Calculated properties

Q: What does r²SCAN+rVV10 give for a free-standing (110) film of 5 cation layers cut from monoclinic (P21/c) ZrO2 (bare) (remark: the same calculation in HSE06 missed its lab check; the k-mesh can miss a band edge)?
A: The ionisation energy I from bulk E_v at the face with higher E_vac is 6.17 eV and the ionization energy from the bulk VBM at the surface with the lower vacuum level is 6.14 eV.

Q: What does HSE06 on r²SCAN+rVV10 geometries give for a freestanding (100)-oriented HfO₂ thin film 6 cation layers thick, cut from the ferroelectric orthorhombic Pca2_1 phase (polar c axis, 2 O replaced with F (2 F per O) on each face of a 25 Å² surface cell) (remark: not checked against measurements; the k-mesh can miss a band edge)?
A: The VBM depth below the mean vacuum level of the two faces is 10.45 eV, the χ (mean of both faces) is 4.19 eV and the theoretical bandgap energy (counting any surface states) is 6.26 eV.

Q: What does r²SCAN+rVV10 give for a vacuum-separated Hf₀.₅Zr₀.₅O₂ (100) slab containing 16 cation planes and constructed from the tetragonal structure (space group P42/nmc) (indexing cell: 3.6 × 3.6 × 5.2 Å, cation order: alternating Hf/Zr planes, adsorbates: none) (remark: not checked against measurements; the k-mesh can miss a band edge)?
A: The VBM depth below the mean vacuum level of the two faces is 5.87 eV, the χ (mean of both faces) is 1.89 eV and the theoretical bandgap energy (counting any surface states) is 3.98 eV.